Calculated properties

According to RPBE//rev-vdW-DF2, SiH2F2_ad → SiHF2_ad + H_ad on IrSi (011) (Si-terminated, axes b < a < c) (remark: the path may rise further; only an estimate, as no saddle converged; further bonds break past the saddle; the reactant is unbound in this method, so this means little) has an energy barrier for the surface reaction from the adsorbed initial state of 0.28 eV.

According to rev-vdW-DF2, In on Sn's site in free-standing monolayer 1T-SnSe2 has a charge state with the lowest formation energy at midgap E_F of -1 e.

At the transition-state theory on r²SCAN+rVV10 level, the reaction [C2H5S]* + Hf(NMe2)4 → NMe2* + [C2H5S]Hf(NMe2)3 (Hf(NMe2)4 = tetrakis(dimethylamido)hafnium) at a full inhibitor layer of ethanethiol (bound by EtSH → C2H5S* + ½ H2; 6.3 per nm²) on bare Ru(0001) surface (1.57 nm² cell, gas at 10 Pa) (remark: not checked against measurements; an inhibitor lifts off the surface, over an unknown barrier; from a constrained structure, not a true saddle; the final products' energy is unknown; with estimated vibrations) shows a log₁₀ of the net reaction rate per surface site (s⁻¹) at 150 °C, side reactions ignored of -55.0, a log₁₀ of the net reaction rate per surface site (s⁻¹) at 250 °C, side reactions ignored of -45.8 and a log₁₀ of the net reaction rate per surface site (s⁻¹) at 350 °C, side reactions ignored of -39.5.

According to ωB97M-V/SMD//B3LYP-D4, the attack of water on Si(OH)3-OGa(OH)2(H2O) (a cluster representing gallium silicate) that breaks the Si–O bond in aqueous solution (3 further explicit waters, in pure water, associative path) (remark: this method missed its lab check; includes the metal's uptake of water; the metal may hold too few waters; forms with a further bridge, which can be much lower, were left out) has a ΔG(separated reactants → product complex) at 25 °C of 5.2 kJ/mol.

At the rev-vdW-DF2 level, C-adatom-covered ε-TaN(10-11) (N-terminated) (1.12 nm² cell) (remark: the surface itself rearranges) shows a Φ at 11.6 adsorbates per nm² of 5.85 eV and a mean net charge per adsorbate from Bader analysis, coverage 11.6 per nm² of -0.39 e.

According to r²SCAN ΔSCF on r²SCAN+rVV10 geometries, a C atom (bonded to 3 H and Si; one of 3 alike) of intact adsorbed SiMe3(NMe2) on pristine W(110) (coverage 0.88 per nm²) (remark: not checked against measurements; the hole is probably overscreened in this small cell; a charge-transfer final state, so the main line may lie higher) has a C 1s core-level shift vs. C bound to 3 H and Si in gas-phase DMATMS after adding the work function of the adsorbate-free surface of 0.49 eV and a relaxation contribution to the C 1s XPS chemical shift (referenced to C with 3 H and one Si as bonded neighbors in TMSDMA vapor, work function of the surface before adsorption added) of -1.39 eV.

At the r²SCAN+rVV10//rev-vdW-DF2 level, the reaction Ir(CH2CHCCH2)(Cp)* → Ir(Cp)* + CH2CHCCH2* on Ir(211) (remark: the same calculation in rev-vdW-DF2 missed its lab check) shows an energy barrier for the surface reaction from the adsorbed initial state of 0.44 eV.

At the LC-ωPBE-D3(BJ)/SMD//B3LYP-D4 level, the aqueous cleavage of the In-O bond of In(OH)2(H2O)-OSn(OH)3 (a cluster model of an oxide of In, Ga, Zn or Sn, such as IGZO or ITO) by HF2⁻ (3 further explicit waters, etchant at 1 mol/L, a path on which the metal first binds the new group) (remark: this method missed its lab check; rough, as its top isn't a saddle; the metal has fewer neighbors than in many solids, so may react far more easily than its film; the metal may hold too few waters; ωB97M-V's barriers on metals are below measured ones; forms with a further bridge, which can be much lower, were left out) shows a Gibbs energy of activation at 25 °C taken as the largest increase from the reactants or any preceding minimum of 31.9 kJ/mol and a lg(k/s⁻¹) per bond from Eyring theory at 25 °C and c(etchant) = 1 mol/L of 7.2.

According to PBEsol ΔSCF on HSE06 geometries, an O atom (bonded to 2 Si at 1.61 to 1.68 Å with an angle of 131°; 3.1 Å from the defect's centre; 1.5 Å into the amorphous SiO2 from the interface) at a Si dangling bond (backed by three Si, a centre of the Pb family) (charge -1; 0.7 Å into the Si from the interface) in a stack of SiO2 on Si(001) (model 3) (remark: atoms' shifts narrowly missed their lab check; one small model of the interface) has an O 1s core-level shift (CLS) referenced to the same atom in the defect-free cell of -0.61 eV, an initial-state O 1s binding energy shift relative to the same atom in the defect-free structure of -0.56 eV and a final-state term of ΔE_B(O 1s) relative to the same atom in the defect-free model of -0.05 eV.

According to scalar-relativistic r²SCAN, a free pair of neutral neon and aluminum atoms (lowest electronic state found) has a HOMO eigenvalue at an interatomic distance of 1.5 Å of -2.96 eV, a HOMO eigenvalue at an interatomic distance of 1.6 Å of -2.99 eV, a HOMO eigenvalue at an interatomic distance of 1.8 Å of -3.05 eV, a HOMO eigenvalue at an interatomic distance of 2 Å of -3.10 eV, a HOMO eigenvalue at an interatomic distance of 2.2 Å of -3.16 eV and a HOMO eigenvalue at an interatomic distance of 2.4 Å of -3.20 eV.

At the PBE0-D3(BJ)//ωB97X-D3(BJ) level, the gas-phase dissociation BMe(NMe2)2 → B(NMe2)2 + CH3 (remark: not checked against measurements) shows a bond dissociation energy at 0 K of 4.13 eV.

According to r²SCAN with semicore states, an O atom (bonded to 1 In, 1 Ga and 1 Zn at 1.82 to 2.09 Å) in amorphous phase of In-Ga-Zn-O with 1:1:2 cation stoichiometry (defect-free, quenched sample 6) (remark: such values missed their lab check; a learned potential made the glass) has a ¹⁷O quadrupolar coupling constant C_Q of 4.66 MHz.

According to r²SCAN+rVV10, a lone Ru ad-atom directly on TaC(100), with no layer in between has a shortest distance to an C atom at the most stable adsorption site of 1.85 Å, a z_ad − z_top(clean) at the lowest-energy site of 1.67 Å, a Bader partial charge at the energetically preferred site of -0.41 e and an unsigned Hirshfeld spin moment of the adatom in its ground-state adsorption site of 0.00 μB.

According to a collision-limit estimate on r²SCAN-D4//PBE0-D3(BJ), the gas-phase reaction GaCl2(dmae) → GaCl2 + dmae (dmae: 2-dimethylaminoethoxo) (remark: not checked against measurements) has an upper bound on log10(k∞/s⁻¹) at 200 °C of -25.7, an upper bound on log10(k∞/s⁻¹) at 300 °C of -17.6 and an upper bound on log10(k∞/s⁻¹) at 400 °C of -11.9.

At the CCSD(T)//ωB97X-D3(BJ) level, the gas-phase dissociation ZnH(OtBu) → Zn(OtBu) + H (remark: not checked against measurements) shows a bond dissociation energy at 0 K of 3.46 eV.

At the ωB97M-V//ωB97X-D3(BJ) level, the gas-phase dissociation RuOF3 → RuF3 + O (remark: not checked against measurements) shows a bond dissociation energy at 0 K of 3.73 eV.

According to PBE0-D3(BJ)//ωB97X-D3(BJ), the gas-phase dissociative ionization e⁻ + AlCl → Al + Cl⁺ + 2 e⁻ (remark: not checked against measurements) has a thermochemical onset at 0 K of 18.08 eV.

At the r²SCAN-D4//ωB97X-D3(BJ) level, the gas-phase dissociative ionization e⁻ + SnH(OMe)2 → Sn(OMe)2 + H⁺ + 2 e⁻ (remark: not checked against measurements) shows a thermochemical onset at 0 K of 14.63 eV.

At the HSE06 on r²SCAN geometries level, an In atom (bonded to 6 O; 2.97 Å from the defect) at interstitial H (charge +1; as a hydroxyl; nearest metals Zn at 2.4 Å, Zn at 2.4 Å, In at 2.5 Å, Ga at 2.6 Å and Ga at 2.9 Å) in InGaZnO4 quenched into the amorphous state at 3 K ps⁻¹ (remark: such values missed their lab check, which had only other elements; a learned potential made the glass; includes a lasting rearrangement of the glass) shows a ¹¹⁵In nuclear quadrupole coupling constant (C_Q) of -143 MHz.

According to LAK on r²SCAN geometries, an O atom (bonded to 2 In and 2 Zn; 3.01 Å from the defect) at an O vacancy holding two H (charge +2; as one H on metal and a hydroxyl; the missing O was bonded to 2 In and 2 Zn; nearest metals Zn at 1.9 Å, In at 2.0 Å, In at 2.3 Å, Zn at 3.0 Å and Zn at 3.5 Å) in a-InZnO (In:Zn = 1:2) (remark: such values missed their lab check; a learned potential made the glass) has a ¹⁷O quadrupolar coupling constant C_Q of 2.47 MHz.

According to ωB97M-V//ωB97X-D3(BJ), the gas-phase dissociation SiCl2(OEt)⁻ → SiCl(OEt)⁻ + Cl (remark: not checked against measurements) has a ΔE_diss(0 K) of 4.91 eV.

At the r²SCAN-D4//ωB97X-D3(BJ) level, the gas-phase ion-pair formation e⁻ + Hf(OMe)4(NHMe2) → Hf(OMe)3(NHMe2)⁺ + OCH3⁻ + e⁻ (remark: not checked against measurements) shows a thermochemical onset at 0 K of 7.51 eV.

According to optB88-vdW on rev-vdW-DF2 geometries, an ordered monolayer of the carboxylic acid C7HF5O2 (R-COOH → RCOO* + ½ H2, R = pentafluorophenyl) on pristine Cu(111) (remark: this kind of calculation missed its lab check) has a packing density with the lowest energy per molecule among 2.6, 3.04 and 3.64 of 3.64 molecules/nm².

At the DFT-r2SCAN level, an O atom (bonded to 1 In and 2 Ga; 3.37 Å from the defect) at interstitial H (charge +1; as a hydroxyl; nearest metals In at 2.6 Å, In at 2.8 Å, In at 2.9 Å, In at 3.0 Å and Ga at 3.1 Å) in amorphous phase of In-Ga-Zn-O with 2:2:1 cation stoichiometry (remark: not checked against measurements; a learned potential made the glass; without the cell's charged background, about 0.2 eV higher per unit of positive charge; with the core hole its sign may differ) shows an initial-state O 1s core-level shift (CLS) from the mean O binding energy in the defect-free film of -0.10 eV and an initial-state oxygen 1s core-electron binding energy minus that of the same atom without the defect of 0.03 eV.

At the DFT-HSE06 level, Mg replacing Ga (Mg_{Ga}) in beta-gallium(III) oxide (space group C2/m) (on the Ga site with 6 O neighbours at a mean 2.00 Å, net spin 2 μB at charge +1 and 1 μB at charge 0, in a metastable form at charge 0) (remark: the carrier changes its orbital on the way; from an extrapolated curve; such barriers missed their lab check, and real ones can be far lower) shows an electron capture barrier from Marcus theory (initial charge state +1) of 1.68 eV.

According to a collision-limit estimate on ωB97M(2)//PBE0-D3(BJ), the gas-phase reaction ZnH(tBu) → ZnH + tBu (remark: not checked against measurements) has an upper bound on log10(k∞/s⁻¹) at 200 °C of -9.7, an upper bound on log10(k∞/s⁻¹) at 300 °C of -4.8 and an upper bound on log10(k∞/s⁻¹) at 400 °C of -1.3.

At the r²SCAN ΔSCF on r²SCAN+rVV10 geometries level, a surface Al atom (bonded to 6 Ru and 4 Al, and to 2 Co of the adsorbate; 0.1 Å below the adsorbate-free surface's top heavy atom) beside reacted dicobalt hexacarbonyl tert-butylacetylene (split into C10H9Co2O4 (on Al and Ru), 2 × CO (on Ru) and H (on Ru)) on bare RuAl(110) (coverage 1.00 per nm²) (remark: its lab check passed, but had no case like this; its calibration, in a metal, may not carry over; other products may be lower) shows an Al 2p3/2 binding energy (referenced to the Fermi level, calibrated to one measured line) of 72.01 eV.

At the ωB97M-V/SMD//B3LYP-D4 with no outer waters level, the [Si(C2O4)(OH)4]²⁻ anion in water (octahedral, singlet, ligand bound by 2 carboxyl O; ligand, in any protonation state: oxalate) shows an IAO charge on Si of 1.82 e, an intrinsic atomic orbital charge on the oxalate ligand of -1.47 e, a mean IAO fragment charge per hydroxido ligand of -0.59 e and a partial charge on the most positive H atom from intrinsic atomic orbital analysis of 0.383 e.

According to DD-r²SCAN + one-dimensional multiphonon theory with HSE06 coupling, a N-on-Al antisite (N_{Al}) in wurtzite aluminum nitride (net spin 1 μB at charge -3 and 0 μB at charge -4, in a metastable form at charge -3) (remark: an unsure charge correction; one vibration describes it poorly; other routes probably dominate; the repulsion is overstated; such values missed their lab check badly, and real capture can be far faster) has an electron capture cross section by direct multiphonon emission at room temperature for the defect in charge state -3 of 2.3e-22 cm².

At the ωB97M-V//ωB97X-D3(BJ) level, gaseous TaF2Cl2⁻ (singlet, anion of: dichlorodifluorotantalum) shows a relative electronic energy of the triplet (singlet = 0) of 0.28 eV.

According to ωB97M-V//ωB97X-D3(BJ), gaseous MoO(OMe) (name: methoxooxomolybdenum) (remark: the doublet is spin-contaminated, so the true gap may differ much) has a ΔE_el(quartet → doublet) of 0.50 eV.

According to DFT-r2SCAN, glide on (10-10) with slip vector 1/3[-12-10] in osmium (space group P63/mmc) (under 3% compressive strain along the plane's normal, counting the work against that constant stress) (remark: not checked against measurements) has an unstable stacking fault energy γ_usf with in-plane relaxation also allowed of 1964 mJ/m² and a fractional slip displacement at the energy maximum, with lateral as well as normal relaxation of 0.34.